| compound | symmetry | case | experiment | theory | result |
|---|---|---|---|---|---|
| NbS2H | - | 2D sheet | - | HSE06+D3 | a-axis lattice constant 3.299 angstrom; z_max − z_min of the atomic positions 3.244 angstrom |
| RuNiPt4 | Amm2, no. 38 | - | - | PBEsol | a-axis lattice constant 4.475 angstrom; b-axis length 2.706 angstrom; cell parameter along the c axis 14.01 angstrom; crystallographic density Dx 18.41 g cm⁻³; nearest-neighbor distance averaged over all atoms 2.668 angstrom; average distance from Ni to its 12 nearest neighbors 2.700 angstrom |
| HfBiTe | - | 2D sheet, two layers, turned 180°, Te over Bi | - | r2SCAN+D3(BJ) | a-axis lattice constant 3.745 angstrom; nearest-neighbor distance averaged over all atoms 2.905 angstrom; z_max − z_min of the atomic positions 11.95 angstrom; center-to-center interlayer distance 7.941 angstrom |
| NbSeTe | - | sheet, two layers, parallel, Se over Nb | - | r2SCAN+D3(BJ) | a-axis lattice constant 3.575 angstrom; nearest-neighbor distance averaged over all atoms 2.665 angstrom; z_max − z_min of the atomic positions 10.13 angstrom; center-to-center interlayer distance 6.658 angstrom |
| SrY2H8 | P4/mmm, no. 123 | - | - | r2SCAN | a-axis lattice constant 5.273 angstrom; cell parameter along the c axis 5.829 angstrom; crystallographic density Dx 2.801 g cm⁻³; nearest-neighbor distance averaged over all atoms 2.252 angstrom; average distance from Y to its 8 nearest neighbors 2.230 angstrom |
| boron monoselenide | - | 2D sheet | - | HSE06+D3 | a-axis lattice constant 3.219 angstrom; nearest-neighbor distance averaged over all atoms 1.894 angstrom; z_max − z_min of the atomic positions 3.565 angstrom |
| NbIr3 | P63/mmc | - | NbIr3 (L12, Pm-3m): density = 18.8 g/cm³ | r2SCAN | a-axis lattice constant 5.550 angstrom; cell parameter along the c axis 4.461 angstrom; crystallographic density Dx 18.69 g cm⁻³; nearest-neighbor distance averaged over all atoms 2.739 angstrom; average distance from Nb to its 12 nearest neighbors 2.768 angstrom |
| Ta2Pd | I4/mcm, no. 140 | - | - | r2SCAN | a-axis lattice constant 6.398 angstrom; cell parameter along the c axis 5.084 angstrom; crystallographic density Dx 14.95 g cm⁻³; nearest-neighbor distance averaged over all atoms 2.672 angstrom; average distance from Ta to its 15 nearest neighbors 3.097 angstrom |
| 2H-silicon carbide | - | - | a = 3.08, c = 5.05 Å (2H (wurtzite)), density = 3.2 g/cm³ (2H wurtzite, single crystal, X-ray density, X-ray diffraction) | r2SCAN | a-axis lattice constant 3.074 angstrom; cell parameter along the c axis 5.047 angstrom; crystallographic density Dx 3.223 g cm⁻³; nearest-neighbor distance averaged over all atoms 1.882 angstrom; average distance from Si to its 4 nearest neighbors 1.886 angstrom |
| Pb2Bi2S5 | - | 2D sheet, two layers, parallel, S over Bi | - | r2SCAN+rVV10 | a-axis lattice constant 4.085 angstrom; nearest-neighbor distance averaged over all atoms 2.851 angstrom; z_max − z_min of the atomic positions 29.99 angstrom; center-to-center interlayer distance 16.45 angstrom |
| Ni3GaTe2 | - | 2D sheet, two layers, turned 180°, Te over Ga | - | r2SCAN+D3(BJ) | a-axis lattice constant 3.931 angstrom; nearest-neighbor distance averaged over all atoms 2.444 angstrom; z_max − z_min of the atomic positions 13.06 angstrom; center-to-center interlayer distance 8.054 angstrom |
| LaPdGe2Si | I4mm | - | - | r2SCAN | a-axis lattice constant 4.480 angstrom; cell parameter along the c axis 9.750 angstrom; crystallographic density Dx 7.104 g cm⁻³; nearest-neighbor distance averaged over all atoms 2.609 angstrom; average distance from Pd to its 5 nearest neighbors 2.490 angstrom |
| Ge4SSe3 | Pm | - | - | r2SCAN+rVV10 | a-axis lattice constant 4.518 angstrom; b-axis length 3.754 angstrom; cell parameter along the c axis 10.87 angstrom; crystallographic density Dx 5.039 g cm⁻³; nearest-neighbor distance averaged over all atoms 2.504 angstrom; angle β between the conventional lattice vectors a and c 90.33 deg |
| Au3GaTe4 | I-42m | - | - | r2SCAN | a-axis lattice constant 6.181 angstrom; cell parameter along the c axis 12.54 angstrom; crystallographic density Dx 8.114 g cm⁻³; nearest-neighbor distance averaged over all atoms 2.672 angstrom; average distance from Te to its 4 nearest neighbors 2.690 angstrom |
| cubic gallium antimonide | - | - | a = 6.095 Å (zincblende, 77 K), density = 5.619 g/cm³ (sphalerite) | r2SCAN | a-axis lattice constant 6.134 angstrom; crystallographic density Dx 5.511 g cm⁻³; nearest-neighbor distance averaged over all atoms 2.656 angstrom; average distance from Sb to its 4 nearest neighbors 2.656 angstrom |
| HfRuGe | Pnma, no. 62 | - | - | r2SCAN | a-axis lattice constant 6.431 angstrom; b-axis length 4.137 angstrom; cell parameter along the c axis 7.409 angstrom; crystallographic density Dx 11.87 g cm⁻³; nearest-neighbor distance averaged over all atoms 2.592 angstrom; average distance from Hf to its 16 nearest neighbors 3.090 angstrom |